Sr3TiSiO7 in I4mm by DFT (PBEsol) -> atomic volume 12 Å^3/atom
KrF2 in P42/mnm, at 4 GPa by r2SCAN+D3(BJ) -> relative enthalpy ΔH vs. the I4/mmm polymorph 50.55 meV atom⁻¹